Simulation summary

When B2NP [P-3m1, #164] is calculated with LDA, the density of states within about 0.2 eV of the Fermi energy is 0.288 states/eV per atom.

We ran LAK on ScTlS2 [P6_3/mmc, #194] and found that its cell volume per atom is 24 Å³ per atom.

We ran PBEsol on PbGe4 [I-4m2, #119] and found that its a is 4.179 angstrom, its c lattice constant is 29.97 angstrom, its ρ is 6.315 g/cm³, its mean NN distance is 2.536 angstrom, its shortest bond length from Pb to its first coordination sphere is 2.684 angstrom and its longest Pb bond length in the first coordination shell is 2.686 angstrom.

When GePbO2 [P4mm, #99] is calculated with PBE, the m_e* is 0.29 m_0.

When Mg2GeSiN4 [Pc] (at 5 GPa) is calculated with PBEsol, the longest Mg bond length in the first coordination shell is 2.088 angstrom and the (V − V_0)/V_0 is -2.806 %.

We ran r²SCAN on LiBiTe2 [R-3m] and found that its ΔH_f is -0.6 eV/atom.

When TaAs [P6_3/mmc, #194] is calculated with MACE-MPA-0 (machine-learned potential), the Hill shear modulus is 111.1 GPa, the polycrystalline Young's modulus (Hill) is 286.2 GPa and the relative energy vs. the I41md polymorph is 30.39 meV/atom.

When InGaP2 [R3m] (+1% biaxial strain in the (0001) plane) is calculated with PBE, the cell volume per atom is 24 Å³ per atom.

We ran PBEsol on Ge4PbC3 [P3m1] (on the lattice of Ge4SnC3) and found that its density of states within about 0.2 eV of the Fermi energy is 0.218 states/eV per atom.

When SbBN2 [P-62m] is calculated with PBE, the density of states within about 0.4 eV of the Fermi energy is 0.363 states/eV per atom.

When BaPbTi2O6 [Pmm2] is calculated with HSE06, the calculated E_gap is 3.6 eV.

When BiSbS3 [C2, #5] (+2.4% biaxial strain parallel to (100)) is calculated with PBE, the a is 10.26 angstrom, the b lattice parameter is 8.429 angstrom, the c lattice constant is 7.140 angstrom, the ρ is 4.757 g/cm³, the mean NN distance is 2.537 angstrom and the shortest bond length from Bi to its first coordination sphere is 2.612 angstrom.

When K3LiCr2O8 [P-3m1, #164] is calculated with PBE+U (remark: doubtful), the hole effective mass (harmonic mean over directions) is 3.649 m_0.

We ran PBE on YGaAlN3 [Cm, #8] and found that its ΔH_f is -1.1 eV/atom.

We ran SevenNet-0 (machine-learned potential) on Co2AgTi [P-6m2, #187] (remark: without LO-TO splitting) and found that its highest optical phonon frequency at Γ is 297 1/cm.

When antifluorite K2Te (P = 4 GPa) is calculated with HSE06, the calculated lowest direct band-gap energy E_dir is 3.475 eV.